{"compound": "4H-SiC(0001), with one H on each top Si atom", "system": "HfCl4 adsorbed, 0.98 nm² cell", "method": "r2SCAN+rVV10", "remark": "on the hexagonally stacked one of this polytype's two terraces", "shortest distance from the molecule's Hf to the surface's H [Å]": 3.38, "net Bader charge of the adsorbed molecule [e]": -0.01}